With r²SCAN+rVV10, we obtain for Ti on Zn's site in MgZnSe2 (space group P-4m2) (an ordered alloy) a d<sub>NN</sub>(Ti–Se) at q = 0 of 2.58 Å and a Ti off-site displacement, q = 0 of 0.00 Å.